First-principles data

Q: What does DFT-PBEsol give for MgV5O12 [C2, no. 5] (+2% uniaxial strain along [100], other dimensions held)?
A: The DOS near E_F (about ±0.4 eV) is 0.373 states/eV per atom, the spin polarisation in the vicinity of the Fermi level is 49.89 %, the maximum local spin moment is 1.404 Bohr magnetons, the ΔE vs. the undeformed cell is 1.955 meV/atom and the uniaxial tensile stress (negative in compression) is 2.362 GPa.

Task: estimate the DFT-HSE06 result for V6MnCo [Cmmm, no. 65] (at 7.5 GPa).
Answer: DOS near E_F (about ±0.4 eV) 0.609 states/eV per atom

Q: What does rev-vdW-DF2 give for TiNb3Se8 [P-3m1, no. 164] (on the lattice of TiNb3S8)?
A: The DOS near E_F (about ±0.4 eV) is 0.507 states/eV per atom.

Q: What does rev-vdW-DF2 give for ZrPt3Se5Te3 [P3m1, no. 156] (+1.5% shear strain between [11-20] and [1-100])?
A: The DOS near E_F (about ±0.4 eV) is 0.347 states/eV per atom, the ΔE vs. the undeformed cell is 0.742 meV/atom and the τ is 0.701 GPa.

Task: estimate the DFT-PBEsol result for BaPdRhGe2 [F222] (at 0.5 GPa).
Answer: DOS near E_F (about ±0.4 eV) 0.596 states/eV per atom

Q: What does optB86b-vdW+U+SOC give for LuPo (lutetium polonide) [R-3m, no. 166]?
A: The DOS near E_F (about ±0.4 eV) is 0.626 states/eV per atom.

Q: What does r²SCAN+D3(BJ) give for TiMo3SSe7 [Cm, no. 8] (at 2 GPa)?
A: The DOS near E_F (about ±0.4 eV) is 0.304 states/eV per atom.

Task: estimate the DFT (LDA) result for Co9ZnGa2 [P4/mmm, no. 123] (-4.5% biaxial strain in the (001) plane).
Answer: DOS near E_F (about ±0.4 eV) 1.480 states/eV per atom, spin polarisation in the vicinity of the Fermi level -60.55 % and maximum local spin moment 1.486 Bohr magnetons

Q: What does r²SCAN+SOC give for W18O49 (tungsten violet oxide) [P2/m, no. 10]?
A: The DOS near E_F (about ±0.4 eV) is 0.185 states/eV per atom.

Q: What does TM give for Y2Cu3RhB4C2 [C222, no. 21]?
A: The DOS near E_F (about ±0.4 eV) is 0.379 states/eV per atom.

Q: What does DFT-HSE06 give for Ni8GaGe2 [Immm]?
A: The DOS near E_F (about ±0.4 eV) is 0.364 states/eV per atom.

Task: estimate the SCAN result for VMoSiC3 [P3m1].
Answer: DOS near E_F (about ±0.4 eV) 0.510 states/eV per atom, spin polarisation in the vicinity of the Fermi level 19.37 % and maximum local spin moment 0.640 Bohr magnetons

Q: What does DFT-r2SCAN give for Co2PdPtNi5 [P1, no. 1]?
A: The DOS near E_F (about ±0.4 eV) is 0.968 states/eV per atom, the spin polarisation in the vicinity of the Fermi level is -72.61 % and the maximum local spin moment is 2.113 Bohr magnetons.

Q: What does DFT-r2SCAN give for VSn4 [I-42m, no. 121] (remark: doubtful)?
A: The DOS near E_F (about ±0.4 eV) is 0.398 states/eV per atom and the maximum local spin moment is 2.055 Bohr magnetons.

Task: estimate the DFT-r2SCAN result for Ir5Co [Amm2, no. 38] (spins parallel).
Answer: DOS near E_F (about ±0.4 eV) 1.076 states/eV per atom, spin polarisation in the vicinity of the Fermi level 3.52 % and maximum local spin moment 2.005 Bohr magnetons

Q: What does r²SCAN-L give for TaNb6WC4 [P3m1, no. 156]?
A: The DOS near E_F (about ±0.4 eV) is 0.418 states/eV per atom.

Task: estimate the DFT-r2SCAN result for ordered Ta0.5Nb0.5N [Pmm2, no. 25] (Pmm2 order with 25% unlike pairs).
Answer: DOS near E_F (about ±0.4 eV) 0.122 states/eV per atom

Q: What does DFT-HSE06 give for Zr3Co3Zn2Hg [Ama2, no. 40] (Pm order with 67% unlike pairs)?
A: The DOS near E_F (about ±0.4 eV) is 0.420 states/eV per atom, the spin polarisation in the vicinity of the Fermi level is 17.00 % and the maximum local spin moment is 1.875 Bohr magnetons.

Q: What does DFT-PBEsol give for CaCdCu4O6 [Pmm2, no. 25] (+1% biaxial strain in the (001) plane)?
A: The DOS near E_F (about ±0.4 eV) is 0.294 states/eV per atom, the ΔE vs. the undeformed cell is 1.132 meV/atom and the mean in-plane stress (negative in compression) is 1.614 GPa.

Task: estimate the HLE17 result for Si5Se7 [C2/m] (remark: doubtful: the average over energy may be far from the value at the Fermi level itself, and can even change the other way).
Answer: DOS near E_F (about ±0.4 eV) 0.247 states/eV per atom

Task: estimate the DFT (LDA) result for ordered ZrTaSe3.5Te0.5 [Pm, no. 6].
Answer: DOS near E_F (about ±0.4 eV) 0.429 states/eV per atom

Task: estimate the HSE06+D3(BJ) result for WMo2NbSe8 [P3m1, no. 156].
Answer: DOS near E_F (about ±0.4 eV) 0.176 states/eV per atom

Task: estimate the optB86b-vdW result for PdCo2PtGe2 [Amm2, no. 38] (at 4.5 GPa).
Answer: DOS near E_F (about ±0.4 eV) 0.736 states/eV per atom and maximum local spin moment 1.106 Bohr magnetons

Q: What does rMS-RPBEl give for Ti3Te4 [P63/m, no. 176] (on the lattice of Sb3Te4)?
A: The DOS near E_F (about ±0.4 eV) is 1.162 states/eV per atom.

Q: What does OFR2 give for BaPtSi [P213, no. 198] (on the lattice of BaRhSi)?
A: The DOS near E_F (about ±0.4 eV) is 0.293 states/eV per atom.

Q: What does DFT (LDA) give for C28H15N5 [P-1, no. 2] (at 2 GPa)?
A: The DOS near E_F (about ±0.4 eV) is 0.089 states/eV per atom.

Q: What does MS-B86bl give for ordered Al4.5In1.5N [P-3m1, no. 164]?
A: The DOS near E_F (about ±0.4 eV) is 0.341 states/eV per atom.

Q: What does SG4 give for Sr4Ru2CoNiSi4 [P1]?
A: The DOS near E_F (about ±0.4 eV) is 0.622 states/eV per atom.

Task: estimate the DFT-r2SCAN result for Ti3IrNi3Si5 [R3m, no. 160] (+2% biaxial strain in the (0001) plane).
Answer: DOS near E_F (about ±0.4 eV) 0.426 states/eV per atom, ΔE vs. the undeformed cell 9.314 meV/atom and mean in-plane stress (negative in compression) 4.904 GPa

Q: What does DFT-PBEsol give for CrMoP2 [P-3m1, no. 164]?
A: The DOS near E_F (about ±0.4 eV) is 0.541 states/eV per atom and the total energy minus that of the P-6m2 configuration in which 12% of pairs are unlike is -2.165 meV/atom.

Q: What does DFT-PBEsol give for CoNi5O8 [F-43m, no. 216] (-2% biaxial strain in the (111) plane) (remark: doubtful)?
A: The DOS near E_F (about ±0.4 eV) is 0.465 states/eV per atom, the spin polarisation in the vicinity of the Fermi level is -75.14 %, the maximum local spin moment is 2.190 Bohr magnetons, the ΔE vs. the undeformed cell is 7.446 meV/atom and the mean in-plane stress (negative in compression) is -6.257 GPa.

Q: What does DFT (LDA) give for Sr6AlGaO2 [I4/mmm]?
A: The DOS near E_F (about ±0.4 eV) is 0.712 states/eV per atom.